Ag2NbAsO6 (R32) was studied in r2SCAN, where its volume equals 14.5 Å3/atom.